DFT results

We ran DFT-r2SCAN on cubic ScFe$_{5}$ (space group F$\bar{4}$3m) and found that its interband ε2 (0.5 eV) is 41, its interband ε2 (0.75 eV) is 58, its interband ε2 (1 eV) is 47, its interband ε2 (1.25 eV) is 32, its interband ε2 (1.5 eV) is 33 and its interband ε2 (2 eV) is 28.
When orthorhombic Ti$_{2}$Zn$_{5}$Al (space group Pbam) is calculated with DFT-r2SCAN, the interband ε2 (3 eV) is 9.3 and the interband ε2 (5 eV) is 20.
We ran DFT-r2SCAN on cubic La$_{4}$ON$_{3}$ (space group Pm$\bar{3}$m) and found that its interband ε2 (0.5 eV) is 4.6, its interband ε2 (0.75 eV) is 0.94, its interband ε2 (1 eV) is 0.40, its interband ε2 (1.25 eV) is 0.28, its interband ε2 (1.5 eV) is 0.28 and its interband ε2 (2 eV) is 2.4.
When orthorhombic Hf$_{2}$AlSn$_{3}$ (space group Amm2) is calculated with DFT-r2SCAN, the interband ε2 (3 eV) is 22 and the interband ε2 (5 eV) is 12.
We ran DFT-r2SCAN on tetragonal LaCo$_{2}$Sb$_{2}$ (space group P4/nmm) and found that its interband ε2 (0.5 eV) is 42, its interband ε2 (0.75 eV) is 28, its interband ε2 (1 eV) is 22, its interband ε2 (1.25 eV) is 16, its interband ε2 (1.5 eV) is 17 and its interband ε2 (2 eV) is 13.
When monoclinic Rh$_{6}$CuZn (space group C2/m) is calculated with DFT-r2SCAN, the interband ε2 (0.5 eV) is 151, the interband ε2 (0.75 eV) is 92, the interband ε2 (1 eV) is 80, the interband ε2 (1.25 eV) is 60, the interband ε2 (1.5 eV) is 55 and the interband ε2 (2 eV) is 40.
When triclinic Cu$_{6}$Zn$_{2}$Ge (space group P$\bar{1}$) is calculated with DFT-r2SCAN, the interband ε2 (0.5 eV) is 114, the interband ε2 (0.75 eV) is 77, the interband ε2 (1 eV) is 36, the interband ε2 (1.25 eV) is 24, the interband ε2 (1.5 eV) is 17 and the interband ε2 (2 eV) is 12.
When orthorhombic CaNi$_{5}$Ga$_{2}$ (space group Immm) is calculated with DFT-r2SCAN, the interband ε2 (3 eV) is 9.4 and the interband ε2 (5 eV) is 5.1.
We ran DFT-r2SCAN on hexagonal Hf$_{2}$ZrB$_{6}$ (space group P6/mmm) and found that its interband ε2 (3 eV) is 14 and its interband ε2 (5 eV) is 8.0.
When ScMg4Pd15 (space group P4/mmm) is calculated with DFT-r2SCAN, the interband ε2 (0.5 eV) is 67, the interband ε2 (0.75 eV) is 40, the interband ε2 (1 eV) is 24, the interband ε2 (1.25 eV) is 17, the interband ε2 (1.5 eV) is 17 and the interband ε2 (2 eV) is 18.
We ran DFT-r2SCAN on tetragonal V$_{2}$CoGa (space group P4/mmm) and found that its interband ε2 (0.5 eV) is 79, its interband ε2 (0.75 eV) is 48, its interband ε2 (1 eV) is 34, its interband ε2 (1.25 eV) is 29, its interband ε2 (1.5 eV) is 29 and its interband ε2 (2 eV) is 26.
We ran DFT-r2SCAN on orthorhombic Sr$_{2}$CaPt$_{2}$ (space group Immm) and found that its interband ε2 (3 eV) is 6.9 and its interband ε2 (5 eV) is 4.5.
When monoclinic La$_{2}$AgAu (space group Pm) is calculated with DFT-r2SCAN, the interband ε2 (3 eV) is 7.1 and the interband ε2 (5 eV) is 5.4.
We ran DFT-r2SCAN on ScHf5Zr2 (space group Fmm2) and found that its interband ε2 (3 eV) is 18 and its interband ε2 (5 eV) is 6.5.
When rhombohedral BiAlSe$_{2}$ (space group R$\bar{3}$m) is calculated with r2SCAN+rVV10, the interband ε2 (3 eV) is 9.4 and the interband ε2 (5 eV) is 5.7.
We ran DFT-r2SCAN on rhombohedral In$_{3}$Ga$_{3}$Bi (space group R$\bar{3}$) and found that its interband ε2 (0.5 eV) is 235, its interband ε2 (0.75 eV) is 122, its interband ε2 (1 eV) is 70, its interband ε2 (1.25 eV) is 52, its interband ε2 (1.5 eV) is 41 and its interband ε2 (2 eV) is 26.
We ran DFT-r2SCAN on hexagonal GdPt$_{2}$In (space group P6$_{3}$/mmc) and found that its interband ε2 (0.5 eV) is 84, its interband ε2 (0.75 eV) is 48, its interband ε2 (1 eV) is 28, its interband ε2 (1.25 eV) is 23, its interband ε2 (1.5 eV) is 17 and its interband ε2 (2 eV) is 11.
When orthorhombic CaRh$_{2}$In$_{5}$ (space group Immm) is calculated with DFT-r2SCAN, the interband ε2 (3 eV) is 10 and the interband ε2 (5 eV) is 6.9.
We ran DFT-r2SCAN on monoclinic Hf$_{6}$GeAs$_{3}$P$_{2}$ (space group C2/m) and found that its interband ε2 (0.5 eV) is 93, its interband ε2 (0.75 eV) is 30, its interband ε2 (1 eV) is 19, its interband ε2 (1.25 eV) is 19, its interband ε2 (1.5 eV) is 18 and its interband ε2 (2 eV) is 14.
We ran DFT-r2SCAN on tetragonal LiLa$_{2}$Rh$_{4}$As$_{3}$ (space group P$\bar{4}$m2) and found that its interband ε2 (3 eV) is 14 and its interband ε2 (5 eV) is 8.1.
We ran DFT-r2SCAN on tetragonal Ca$_{2}$MgAu$_{3}$Al$_{4}$ (space group P$\bar{4}$m2) and found that its interband ε2 (0.5 eV) is 80, its interband ε2 (0.75 eV) is 33, its interband ε2 (1 eV) is 19, its interband ε2 (1.25 eV) is 14, its interband ε2 (1.5 eV) is 12 and its interband ε2 (2 eV) is 9.1.
We ran DFT-r2SCAN on tetragonal Zr$_{2}$TiAgC (space group P4/mmm) and found that its interband ε2 (0.5 eV) is 15, its interband ε2 (0.75 eV) is 20, its interband ε2 (1 eV) is 21, its interband ε2 (1.25 eV) is 19, its interband ε2 (1.5 eV) is 22 and its interband ε2 (2 eV) is 16.
When orthorhombic ScMg$_{2}$Al (space group Pmmm) is calculated with DFT-r2SCAN, the interband ε2 (0.5 eV) is 33, the interband ε2 (0.75 eV) is 37, the interband ε2 (1 eV) is 26, the interband ε2 (1.25 eV) is 24, the interband ε2 (1.5 eV) is 19 and the interband ε2 (2 eV) is 19.
When HfTi2Mo (space group P4/mmm) is calculated with DFT-r2SCAN, the interband ε2 (3 eV) is 17 and the interband ε2 (5 eV) is 11.
When orthorhombic CaRu$_{2}$CP (space group Cmcm) is calculated with DFT-r2SCAN, the interband ε2 (3 eV) is 17 and the interband ε2 (5 eV) is 7.2.
We ran DFT-r2SCAN on monoclinic La$_{3}$Ni$_{2}$Ag$_{4}$ (space group C2/m) and found that its interband ε2 (3 eV) is 9.4 and its interband ε2 (5 eV) is 4.6.
We ran DFT-r2SCAN on monoclinic Mg$_{5}$Ni$_{3}$ (space group C2/c) and found that its interband ε2 (0.5 eV) is 123, its interband ε2 (0.75 eV) is 57, its interband ε2 (1 eV) is 40, its interband ε2 (1.25 eV) is 29, its interband ε2 (1.5 eV) is 20 and its interband ε2 (2 eV) is 15.
We ran DFT-r2SCAN on Ag2Au3In2 (space group C2/m) and found that its interband ε2 (3 eV) is 5.6 and its interband ε2 (5 eV) is 3.8.
We ran DFT-r2SCAN on hexagonal HfCuAl (space group P$\bar{6}$m2) and found that its interband ε2 (0.5 eV) is 3.5, its interband ε2 (0.75 eV) is 11, its interband ε2 (1 eV) is 46, its interband ε2 (1.25 eV) is 28, its interband ε2 (1.5 eV) is 20 and its interband ε2 (2 eV) is 14.
When monoclinic Au$_{2}$ZnSb (space group C2/m) is calculated with DFT-r2SCAN, the interband ε2 (0.5 eV) is 75, the interband ε2 (0.75 eV) is 74, the interband ε2 (1 eV) is 56, the interband ε2 (1.25 eV) is 37, the interband ε2 (1.5 eV) is 28 and the interband ε2 (2 eV) is 17.
We ran r2SCAN+rVV10 on hexagonal Sr$_{2}$Au$_{2}$BiP (space group P$\bar{6}$m2) and found that its interband ε2 (0.5 eV) is 1.8, its interband ε2 (0.75 eV) is 6.6, its interband ε2 (1 eV) is 7.0, its interband ε2 (1.25 eV) is 13, its interband ε2 (1.5 eV) is 7.0 and its interband ε2 (2 eV) is 17.
When tetragonal Sc$_{4}$Zn (space group I4/mmm) is calculated with DFT-r2SCAN, the interband ε2 (0.5 eV) is 57, the interband ε2 (0.75 eV) is 41, the interband ε2 (1 eV) is 25, the interband ε2 (1.25 eV) is 19, the interband ε2 (1.5 eV) is 16 and the interband ε2 (2 eV) is 13.